Relaxed structures from a DFT study of interstitial Cu at the threading mixed (a+c) dislocation in ZnO (P63mc)

They can include metastable forms and reference structures, such as a clean host or a free molecule. Learned potentials proposed many of the starting structures, and made any amorphous part.

The defect in the dipole's cell (CuO336Zn336, charge +1), relaxed in r2SCAN:
673
Lattice="19.4025 -19.5811 2.2742 19.1206 19.5811 -3.3933 0 0 10.4225" pbc="T T T"
O 21.907 9.298 -1.961
O 17.122 12.089 -1.987
O 23.564 12.126 -1.988
O 20.361 12.099 -1.919
O 15.664 14.971 -1.901
Zn 28.366 7.496 -1.762
O 18.926 14.908 -1.8
O 22.151 14.926 -1.81
Zn 13.829 10.239 -1.63
Zn 26.737 10.256 -1.612
O 17.653 17.724 -1.584
O 20.871 17.718 -1.593
Zn 15.416 7.326 -1.509
Zn 26.896 4.747 -1.359
Zn 25.163 7.488 -1.426
Zn 17.037 10.188 -1.409
Zn 23.524 10.261 -1.387
Zn 15.49 13.042 -1.418
Zn 25.192 13.062 -1.403
Zn 18.699 7.403 -1.311
Zn 21.955 7.454 -1.283
Zn 20.29 10.221 -1.322
Zn 18.736 13.007 -1.279
Zn 21.975 13.039 -1.275
Zn 23.735 4.687 -1.153
Zn 20.513 4.659 -1.114
Zn 17.31 15.819 -1.134
Zn 20.547 15.825 -1.107
Zn 28.911 2.09 -1.032
Zn 35.737 0.894 -0.931
Zn 32.427 1.585 -0.867
Zn 22.546 1.903 -0.85
Zn 25.741 1.931 -0.92
Zn 19.281 18.62 -0.872
Zn 19.348 1.896 -0.837
Zn 30.644 -0.551 -0.685
O 32.924 4.772 -0.646
Zn 24.487 -0.88 -0.542
Zn 27.635 -0.812 -0.536
O 8.45 1.944 -0.522
O 11.65 1.887 -0.544
Zn 34.611 3.756 -0.398
O 7.218 4.709 -0.29
Zn 26.585 -3.659 -0.207
Zn 13.006 0.557 -0.234
O 10.549 4.624 -0.13
O 9.03 7.478 -0.083
O 31.789 -4.479 0.049
Zn 29.917 -3.582 0.001
Zn 3.649 0.921 0.034
Zn 6.847 0.934 0.008
Zn 10.026 0.877 -0.01
O 29.863 4.81 0.038
Zn 28.391 -6.431 0.143
Zn 17.03 -3.751 0.137
O 10.698 10.317 0.069
Zn 5.586 3.735 0.245
O 12.306 7.381 0.172
O 28.26 7.552 0.203
Zn 8.831 3.713 0.303
O 13.954 4.398 0.345
Zn 7.363 6.54 0.434
O 13.873 10.289 0.36
O 26.662 10.305 0.356
Zn 12.122 3.566 0.508
Zn 31.576 4.139 0.501
O 15.472 7.348 0.487
O 25.118 7.494 0.541
Zn 31.627 -6.441 0.585
O 12.35 -4.729 0.637
O 26.855 4.721 0.605
Zn 10.592 6.462 0.604
Zn 29.932 6.676 0.638
O 17.061 10.221 0.576
O 23.484 10.289 0.586
O 15.512 13.097 0.565
O 25.124 13.121 0.569
Zn 15.585 -6.581 0.684
O 33.836 -1.716 0.709
O 18.719 7.399 0.674
O 21.947 7.448 0.692
O 20.283 10.243 0.656
O 18.727 13.052 0.702
O 21.936 13.085 0.701
O 10.75 -7.491 0.802
O 17.246 4.541 0.766
O 23.738 4.652 0.82
Zn 12.228 9.266 0.809
Zn 28.334 9.405 0.821
O 17.277 15.88 0.848
Zn 14.014 -9.352 0.948
O 28.993 1.994 0.932
O 20.528 4.619 0.87
Zn 13.823 6.313 0.937
O 20.5 15.884 0.873
Zn 14.052 -3.925 1.042
Zn 33.432 -3.652 0.967
O 35.755 0.994 1.045
Zn 13.819 12.167 1.012
O 32.573 1.34 1.055
O 19.369 1.825 1.147
O 22.578 1.847 1.131
O 25.789 1.868 1.06
Zn 26.772 6.613 1.089
Zn 15.411 9.243 1.083
Zn 25.126 9.361 1.13
O 19.23 18.685 1.106
O 7.597 -7.467 1.186
Zn 12.43 -6.589 1.222
O 9.3 -4.69 1.207
O 30.61 -0.547 1.241
O 16.161 1.712 1.167
Zn 28.491 3.866 1.17
Zn 17.086 12.086 1.232
Zn 15.577 3.616 1.346
Zn 17.079 6.458 1.251
Zn 23.579 6.545 1.318
Zn 18.667 9.285 1.256
Zn 21.915 9.326 1.274
Zn 20.347 12.099 1.313
Zn 23.571 12.134 1.252
Zn 15.589 14.928 1.297
Zn 10.825 -9.338 1.407
O 24.526 -0.948 1.435
O 27.683 -0.896 1.429
Zn 20.348 6.518 1.369
Zn 18.894 14.879 1.425
Zn 22.131 14.907 1.424
O 6.207 -4.635 1.47
O 11.322 -1.95 1.506
O 14.913 -1.387 1.536
O 18.111 -1.027 1.541
O 21.328 -0.963 1.473
Zn 35.508 -0.929 1.452
Zn 18.895 3.718 1.542
Zn 25.361 3.756 1.465
Zn 32.49 -0.645 1.618
Zn 22.155 3.736 1.565
O 34.526 3.863 1.555
Zn 17.642 17.661 1.648
Zn 20.852 17.679 1.636
Zn 9.257 -6.573 1.703
O 8.162 -1.822 1.651
O 12.963 0.586 1.721
Zn 10.951 -3.841 1.76
O 20.136 -3.763 1.845
O 23.355 -3.75 1.759
O 26.618 -3.739 1.781
O 4.961 -1.831 1.752
Zn 24.203 0.961 1.835
Zn 27.454 1.039 1.76
Zn 30.706 1.556 1.828
Zn 17.816 0.898 1.909
Zn 20.988 0.944 1.877
Zn 34.236 1.952 1.862
O 23.352 -14.88 1.961
O 21.911 -6.548 2.022
O 25.157 -6.533 1.993
O 29.956 -3.641 2.013
O 3.669 0.962 2.015
O 6.873 0.985 1.987
O 10.043 0.954 1.961
O 20.131 -14.894 2.05
O 21.901 -12.116 2.116
O 25.149 -12.092 2.082
O 23.575 -9.323 2.095
O 26.839 -9.295 2.14
O 28.434 -6.481 2.13
O 16.969 -3.887 2.098
Zn 7.83 -3.712 2.086
Zn 29.351 -1.726 2.124
Zn 14.847 0.624 2.088
O 20.346 -9.345 2.209
O 18.7 -6.596 2.221
Zn 4.643 -3.719 2.235
Zn 22.942 -1.854 2.183
Zn 26.129 -1.842 2.161
O 5.607 3.782 2.229
O 16.977 -14.842 2.272
O 18.694 -12.099 2.299
Zn 19.753 -1.864 2.254
Zn 13.039 -1.453 2.324
Zn 9.822 -0.971 2.336
O 31.384 3.697 2.307
O 8.873 3.782 2.292
Zn 19.843 -18.69 2.363
Zn 16.575 -1.98 2.357
Zn 6.586 -0.918 2.427
O 7.385 6.581 2.416
O 17.123 -9.334 2.489
Zn 21.768 -4.647 2.509
Zn 24.983 -4.625 2.472
Zn 3.367 -0.935 2.485
O 12.205 3.673 2.51
Zn 21.769 -15.877 2.555
O 15.5 -12.077 2.642
O 15.496 -6.55 2.648
O 31.682 -6.357 2.554
Zn 28.265 -4.552 2.568
Zn 33.08 4.644 2.643
O 10.634 6.502 2.591
O 29.861 6.548 2.602
Zn 18.589 -15.908 2.692
Zn 23.539 -13.055 2.68
Zn 25.205 -10.231 2.731
Zn 23.544 -7.44 2.666
Zn 26.782 -7.402 2.711
Zn 18.633 -4.696 2.696
Zn 11.727 1.738 2.675
Zn 2.076 1.855 2.746
Zn 5.28 1.885 2.706
Zn 8.488 1.874 2.71
Zn 20.331 -13.078 2.786
Zn 21.988 -10.265 2.773
Zn 28.436 -10.232 2.84
Zn 20.357 -7.472 2.789
O 12.271 9.275 2.803
O 28.267 9.332 2.787
O 13.929 -9.308 2.913
O 13.853 -3.667 2.896
O 33.42 -3.586 2.946
Zn 7.235 4.677 2.935
O 13.877 6.316 2.94
Zn 17.165 -13.044 3.048
Zn 18.79 -10.258 2.969
Zn 30.009 -7.374 2.957
O 13.86 12.18 3.008
O 12.326 -12.048 3.128
Zn 17.173 -7.468 3.09
Zn 31.595 -4.419 3.062
O 28.366 3.725 3.137
Zn 10.53 4.576 3.081
O 26.704 6.535 3.057
Zn 9.004 7.469 3.135
O 15.45 9.232 3.077
O 25.086 9.323 3.098
O 12.339 -6.505 3.189
Zn 15.508 -4.661 3.194
O 17.113 6.422 3.239
O 18.684 9.269 3.239
O 21.903 9.302 3.249
O 17.112 12.095 3.223
O 23.56 12.13 3.223
Zn 15.606 -10.238 3.324
Zn 30.044 4.73 3.299
O 20.344 6.475 3.348
O 23.54 6.491 3.291
Zn 10.65 10.315 3.288
O 20.355 12.104 3.293
O 15.599 14.976 3.292
O 10.741 -9.277 3.374
O 35.453 -0.865 3.424
O 15.64 3.539 3.351
O 25.286 3.677 3.437
Zn 12.238 7.361 3.38
O 18.9 14.912 3.411
O 22.14 14.929 3.4
Zn 14.013 -12.968 3.497
O 18.902 3.653 3.53
O 22.12 3.665 3.545
Zn 13.836 4.391 3.525
Zn 28.361 7.503 3.452
Zn 14.012 -7.462 3.557
O 32.41 -0.605 3.584
Zn 13.821 10.258 3.558
Zn 26.734 10.26 3.6
O 17.644 17.718 3.632
O 20.866 17.717 3.617
O 9.168 -6.501 3.671
O 10.808 -3.706 3.722
O 27.349 0.958 3.743
Zn 15.413 7.333 3.697
Zn 12.418 -10.201 3.779
O 24.129 0.875 3.815
O 30.623 1.386 3.791
O 34.217 2.078 3.836
Zn 26.88 4.757 3.848
Zn 25.155 7.494 3.785
Zn 17.031 10.192 3.795
Zn 23.52 10.265 3.823
Zn 15.476 13.051 3.781
Zn 25.19 13.065 3.808
Zn 12.518 -4.67 3.888
Zn 33.815 -1.869 3.923
O 17.772 0.826 3.886
O 20.938 0.865 3.855
Zn 18.695 7.406 3.898
Zn 21.95 7.458 3.926
Zn 20.286 10.224 3.886
Zn 18.727 13.01 3.929
Zn 21.97 13.042 3.935
Zn 10.847 -7.44 4.049
O 14.766 0.57 4.047
Zn 17.206 4.591 3.975
Zn 17.259 15.813 4.049
O 7.735 -3.631 4.057
O 26.075 -1.92 4.138
O 29.25 -1.827 4.109
Zn 20.508 4.66 4.096
Zn 23.724 4.691 4.054
Zn 20.528 15.825 4.096
O 4.575 -3.654 4.211
O 19.697 -1.942 4.231
O 22.888 -1.927 4.16
Zn 28.873 2.123 4.192
O 19.855 -18.64 4.343
O 16.576 -2.109 4.333
O 12.95 -1.321 4.286
O 9.728 -0.879 4.322
Zn 35.753 0.896 4.268
Zn 32.546 1.269 4.31
Zn 25.721 1.939 4.28
Zn 19.272 18.615 4.337
Zn 7.636 -7.446 4.433
O 6.508 -0.843 4.407
Zn 30.603 -0.509 4.429
Zn 16.142 1.846 4.378
Zn 19.343 1.897 4.372
Zn 22.537 1.902 4.359
O 21.773 -15.832 4.534
Zn 9.332 -4.716 4.456
O 21.701 -4.697 4.484
O 24.944 -4.671 4.455
O 3.305 -0.87 4.463
O 23.518 -7.452 4.644
O 28.249 -4.602 4.56
Zn 27.616 -0.8 4.594
O 32.924 4.769 4.588
O 18.567 -15.841 4.666
O 23.539 -13.019 4.658
O 21.96 -10.25 4.746
O 25.21 -10.213 4.712
O 26.798 -7.407 4.699
O 18.531 -4.763 4.663
Zn 6.2 -4.651 4.712
Zn 11.241 -2.074 4.748
Zn 21.299 -0.893 4.7
Zn 24.481 -0.884 4.664
O 2.02 1.91 4.723
O 5.232 1.941 4.684
O 8.448 1.942 4.689
O 11.648 1.885 4.666
O 20.304 -13.042 4.76
O 28.471 -10.21 4.829
O 20.292 -7.49 4.758
Zn 14.879 -1.31 4.764
Zn 18.09 -0.917 4.764
Zn 34.609 3.748 4.819
O 18.729 -10.254 4.938
Zn 8.124 -1.873 4.883
O 7.217 4.708 4.921
O 17.101 -13.011 5.013
O 30.079 -7.359 4.954
Zn 23.319 -3.686 4.986
Zn 26.551 -3.66 5.009
Zn 4.934 -1.866 4.984
Zn 13.005 0.556 4.978
Zn 18.289 -17.739 5.121
O 17.073 -7.512 5.056
O 15.343 -4.772 5.149
O 31.657 -4.406 5.104
Zn 20.13 -3.683 5.078
Zn 29.812 -3.511 5.105
O 10.547 4.62 5.08
O 9.029 7.478 5.128
Zn 23.396 -14.911 5.196
Zn 25.132 -6.483 5.221
Zn 3.65 0.918 5.246
Zn 6.846 0.933 5.22
Zn 10.024 0.876 5.201
Zn 20.204 -14.93 5.29
Zn 25.156 -12.095 5.313
O 15.513 -10.275 5.289
Zn 23.581 -9.298 5.33
Zn 21.913 -6.496 5.257
Zn 17.028 -3.75 5.348
O 29.878 4.794 5.264
O 10.699 10.314 5.284
Zn 21.94 -12.118 5.355
Zn 26.818 -9.274 5.366
Zn 28.376 -6.417 5.362
O 12.303 7.369 5.383
O 28.27 7.546 5.418
Zn 17.083 -14.896 5.523
O 13.897 -13.057 5.46
Zn 18.765 -12.113 5.544
Zn 20.382 -9.321 5.451
O 13.9 -7.518 5.521
Zn 18.735 -6.541 5.465
Zn 5.585 3.734 5.456
Zn 8.83 3.71 5.514
O 13.952 4.391 5.555
Zn 7.362 6.539 5.645
O 13.888 10.228 5.554
O 26.667 10.303 5.568
O 12.326 -10.264 5.743
Zn 17.189 -9.343 5.734
Zn 31.621 -6.328 5.685
Zn 12.12 3.563 5.719
Zn 31.573 4.031 5.678
O 15.476 7.325 5.695
O 12.351 -4.725 5.849
O 26.847 4.73 5.815
Zn 10.588 6.456 5.815
Zn 29.945 6.664 5.846
O 25.118 7.497 5.753
O 17.07 10.195 5.783
O 23.487 10.289 5.796
O 15.547 13.047 5.776
O 25.129 13.12 5.781
Zn 15.585 -12.128 5.89
Zn 15.583 -6.578 5.894
O 33.82 -1.769 5.919
O 18.721 7.389 5.883
O 21.945 7.45 5.902
O 20.286 10.239 5.866
O 18.741 13.048 5.914
O 21.944 13.085 5.912
O 10.75 -7.489 6.013
O 17.243 4.532 5.976
O 23.723 4.663 6.028
Zn 12.223 9.249 6.019
Zn 28.339 9.401 6.032
O 17.359 15.888 6.041
Zn 33.317 -3.685 6.133
O 20.522 4.618 6.08
Zn 13.821 6.305 6.148
O 20.532 15.89 6.078
Zn 14.014 -9.351 6.159
O 28.938 2.014 6.162
Zn 13.884 12.062 6.216
Zn 14.053 -3.915 6.255
O 35.762 0.975 6.253
O 32.593 1.278 6.3
O 22.555 1.852 6.34
O 25.732 1.9 6.261
Zn 26.774 6.622 6.299
Zn 15.428 9.21 6.298
Zn 25.128 9.363 6.342
O 19.235 18.692 6.316
Zn 12.429 -12.101 6.37
O 7.595 -7.464 6.398
Zn 12.43 -6.586 6.432
O 9.298 -4.689 6.418
O 30.518 -0.491 6.388
O 16.156 1.708 6.378
O 19.36 1.823 6.357
Zn 28.483 3.89 6.391
Zn 17.125 12.047 6.447
Zn 17.084 6.447 6.464
Zn 23.577 6.553 6.531
Zn 18.679 9.271 6.469
Zn 21.919 9.326 6.486
Zn 20.361 12.092 6.524
Zn 23.578 12.134 6.463
Zn 15.777 14.851 6.531
Zn 10.826 -9.337 6.617
O 24.473 -0.94 6.641
Zn 35.481 -0.947 6.64
O 27.507 -0.802 6.561
Zn 15.573 3.612 6.558
Zn 20.351 6.515 6.582
Zn 18.949 14.872 6.636
Zn 22.151 14.906 6.635
O 6.202 -4.633 6.681
O 11.319 -1.949 6.716
O 14.906 -1.393 6.745
O 21.306 -0.963 6.682
Zn 32.436 -0.669 6.723
Zn 25.343 3.781 6.681
O 18.101 -1.029 6.752
Zn 18.892 3.716 6.754
Zn 22.147 3.739 6.778
O 34.531 3.848 6.777
Zn 20.857 17.684 6.847
Zn 9.257 -6.572 6.914
O 8.159 -1.821 6.862
O 12.96 0.587 6.933
Zn 17.652 17.67 6.854
Zn 10.95 -3.84 6.97
O 23.339 -3.75 6.971
O 26.58 -3.718 7.003
O 4.957 -1.83 6.963
Zn 24.173 0.966 7.048
Zn 27.38 1.11 6.982
Zn 30.677 1.52 6.959
O 18.224 -17.674 7.096
O 20.129 -3.765 7.057
O 29.692 -3.442 7.054
Zn 17.809 0.896 7.122
Zn 20.974 0.943 7.09
Zn 34.247 1.936 7.061
O 23.353 -14.88 7.173
O 21.91 -6.551 7.233
O 25.158 -6.533 7.204
O 3.668 0.961 7.226
O 6.872 0.986 7.199
O 10.042 0.955 7.173
O 20.133 -14.894 7.262
O 21.902 -12.116 7.328
O 25.15 -12.09 7.294
O 23.576 -9.324 7.307
O 16.965 -3.889 7.309
Zn 7.827 -3.711 7.297
Zn 29.101 -1.505 7.308
Zn 14.844 0.621 7.3
O 20.346 -9.347 7.42
O 26.843 -9.288 7.352
O 18.699 -6.598 7.432
O 28.443 -6.444 7.357
Zn 4.635 -3.718 7.444
Zn 22.908 -1.858 7.398
Zn 26.055 -1.835 7.387
O 5.607 3.782 7.44
O 16.977 -14.84 7.487
O 18.694 -12.099 7.51
Zn 19.738 -1.868 7.467
Zn 13.034 -1.451 7.537
Zn 9.82 -0.971 7.548
O 31.394 3.647 7.518
O 8.873 3.782 7.504
Zn 19.85 -18.697 7.575
Zn 16.567 -1.982 7.57
Zn 6.583 -0.918 7.638
O 7.385 6.582 7.627
O 17.123 -9.336 7.701
O 31.749 -6.44 7.71
Zn 21.757 -4.652 7.722
Zn 24.962 -4.63 7.685
Zn 3.361 -0.936 7.695
O 12.204 3.674 7.722
Zn 21.77 -15.879 7.766
Zn 28.232 -4.522 7.81
Zn 33.069 4.65 7.822
O 10.633 6.503 7.803
O 29.866 6.535 7.812
Zn 18.59 -15.905 7.904
Zn 23.54 -13.054 7.892
O 15.495 -12.079 7.854
Zn 25.209 -10.228 7.942
Zn 23.545 -7.442 7.878
Zn 26.789 -7.394 7.916
O 15.496 -6.552 7.859
Zn 18.628 -4.7 7.909
Cu 31.15 -2.674 7.892
Zn 11.725 1.739 7.887
Zn 5.279 1.885 7.917
Zn 8.487 1.875 7.922
Zn 20.331 -13.078 7.997
Zn 21.989 -10.265 7.984
Zn 20.356 -7.475 8
Zn 2.076 1.853 7.957
O 12.277 9.275 8.016
O 28.269 9.326 7.997
Zn 28.436 -10.233 8.051
O 13.929 -9.308 8.124
Zn 30.025 -7.37 8.142
O 13.854 -3.668 8.111
O 33.638 -3.692 8.148
Zn 7.235 4.677 8.147
Zn 18.789 -10.258 8.181
O 13.878 6.315 8.152
O 13.882 12.161 8.213
Zn 17.162 -13.043 8.258
O 12.326 -12.045 8.336
Zn 17.172 -7.471 8.3
Zn 10.53 4.576 8.293
O 26.711 6.523 8.268
Zn 9.002 7.469 8.347
O 15.456 9.226 8.293
O 25.09 9.317 8.31
O 12.34 -6.505 8.4
Zn 15.506 -4.665 8.405
O 28.385 3.701 8.363
Zn 15.604 -10.241 8.535
Zn 30.06 4.717 8.498
O 17.116 6.419 8.453
O 23.546 6.487 8.504
O 18.688 9.266 8.452
Zn 10.65 10.308 8.495
O 10.742 -9.277 8.584
Zn 32.123 -4.804 8.601
O 32.167 -1.256 8.628
O 35.441 -0.86 8.626
O 15.642 3.538 8.564
O 20.348 6.473 8.561
Zn 12.239 7.359 8.593
Zn 14.005 -12.975 8.709
O 18.907 3.651 8.744
O 25.3 3.67 8.655
Zn 13.837 4.39 8.738
Zn 14.011 -7.463 8.768
O 22.128 3.666 8.759
O 9.171 -6.5 8.881
O 10.809 -3.705 8.933
Zn 12.418 -10.202 8.99
O 24.143 0.879 9.031
O 27.373 0.936 8.971
O 30.663 1.272 8.952
O 34.178 2.056 9.046
Zn 12.517 -4.671 9.098
Zn 33.89 -1.92 9.147
O 17.777 0.825 9.098
O 20.946 0.865 9.07
Zn 17.209 4.588 9.189
Zn 10.848 -7.441 9.26
O 7.741 -3.63 9.268
O 29.241 -1.832 9.337
O 14.769 0.568 9.259
O 4.588 -3.651 9.42
O 19.702 -1.941 9.444
O 22.897 -1.926 9.377
O 26.093 -1.908 9.365
O 16.577 -2.109 9.546
O 12.952 -1.321 9.498
O 9.731 -0.878 9.534
O 19.857 -18.645 9.556
Zn 7.64 -7.448 9.644
O 6.512 -0.841 9.618
Zn 16.145 1.844 9.59
O 21.774 -15.834 9.746
Zn 9.335 -4.716 9.667
O 21.711 -4.695 9.697
O 24.969 -4.665 9.669
O 3.31 -0.867 9.674
O 28.324 -4.585 9.806
O 18.57 -15.848 9.879
O 23.539 -13.019 9.869
O 25.212 -10.21 9.922
O 23.524 -7.448 9.855
O 26.806 -7.403 9.903
O 18.535 -4.762 9.875
Zn 6.209 -4.652 9.923
Zn 21.304 -0.894 9.915
O 2.016 1.912 9.934
O 5.232 1.943 9.896
O 20.304 -13.043 9.971
O 21.962 -10.249 9.958
O 28.47 -10.21 10.04
O 20.295 -7.489 9.969
Zn 11.242 -2.074 9.96
Zn 14.88 -1.312 9.979
Zn 18.093 -0.919 9.976
O 18.731 -10.254 10.149
O 30.101 -7.364 10.143
Zn 8.127 -1.872 10.094
O 17.101 -13.013 10.224
Zn 23.333 -3.687 10.198
Zn 4.938 -1.864 10.195
Zn 18.288 -17.747 10.33
O 17.076 -7.513 10.267
Zn 20.136 -3.684 10.29
Zn 23.396 -14.911 10.406
Zn 25.139 -6.481 10.435
O 15.347 -4.776 10.36
Zn 20.205 -14.932 10.501
Zn 25.156 -12.092 10.523
O 15.514 -10.274 10.501
Zn 23.583 -9.296 10.541
Zn 21.917 -6.495 10.469
Zn 21.94 -12.118 10.566
Zn 26.818 -9.271 10.578
Zn 17.087 -14.898 10.73
O 13.896 -13.051 10.672
Zn 20.384 -9.32 10.662
O 13.9 -7.518 10.732
Zn 18.737 -6.541 10.677
Zn 18.766 -12.113 10.755
Zn 17.19 -9.344 10.946
O 12.325 -10.266 10.955
Zn 15.586 -12.128 11.099
Zn 12.427 -12.101 11.585
O 18.205 -17.677 12.308
